Computed values

Calculations on the Sn(Hf)-S(O) associate in monoclinic hafnia [P21/c] (charge +1, spin 1/2, on the O site with 3 Hf at a mean 2.08 Å, about C1 symmetry, nucleus: O with 3 Hf at 2.08 to 2.14 Å, 2.97 Å from the atom with the most spin) with HSE06 (remark: this charge is never the stable one) yield an isotropic hyperfine parameter a for ¹⁷O of -7.00 MHz, an electron–nuclear dipolar coupling constant T for ¹⁷O (A∥ = A_iso + 2T) of -4.67 MHz, a quadrupolar coupling constant χ of oxygen-17 of 1.93 MHz, an asymmetry parameter η of 0.52, a spin density integrated over the atom's Voronoi cell of 0.030 electrons and a spin-up minus spin-down s occupation in the atom's PAW sphere of 0.001 electrons.
Calculations on the Y(Hf)-F(O) associate in ordered Hf0.5Zr0.5O2 [Pc] (polar orthorhombic phase, Hf and Zr in alternate (001) planes, charge -1, spin 1/2, on the O site with 1 Hf and 2 Zr at a mean 2.11 Å, about C1 symmetry, nucleus: O with 2 Zr at 2.14 to 2.17 Å and 2 Hf at 2.14 to 2.19 Å, 2.17 Å from the atom with the most spin) with HSE06 (remark: this charge is never the stable one) yield an isotropic hyperfine parameter a for ¹⁷O of -2.72 MHz, an electron–nuclear dipolar coupling constant T for ¹⁷O (A∥ = A_iso + 2T) of -6.87 MHz, a quadrupolar coupling constant χ of oxygen-17 of -0.76 MHz, an asymmetry parameter η of 0.65, a spin density integrated over the atom's Voronoi cell of 0.084 electrons and a p contribution to the site's PAW-sphere spin magnetisation of 0.020 electrons.
Calculations on Ge on Zr's site next to Ta on Zr's site in monoclinic ZrO2 [P21/c] (charge 0, spin 1/2, about C1 symmetry, nucleus: O with 1 Ge at 1.84 Å and 2 Zr at 2.07 to 2.17 Å, 1.84 Å from the atom with the most spin) with r²SCAN on HSE06 geometries (remark: this charge is never the stable one; in a test radical the isotropic part was over 25% off the all-electron value) yield an isotropic hyperfine parameter a for ¹⁷O of -52.7 MHz and an electron–nuclear dipolar coupling constant T for ¹⁷O (A∥ = A_iso + 2T) of -13.8 MHz.
With DD-PBE0 on HSE06 geometries, we obtain for the Zr(Al)-La(Al) associate in corundum (aluminum oxide) (charge 0, spin 1/2, about C3 symmetry, nucleus: O with 3 Al at 1.83 to 1.98 Å and 1 Zr at 2.08 Å, 2.08 Å from the atom with the most spin, mean of 3 alike) an isotropic hyperfine parameter a for ¹⁷O of 0.27 MHz, an electron–nuclear dipolar coupling constant T for ¹⁷O (A∥ = A_iso + 2T) of -2.74 MHz, a quadrupolar coupling constant χ of oxygen-17 of 2.70 MHz and a spin density integrated over the atom's Voronoi cell of 0.033 electrons.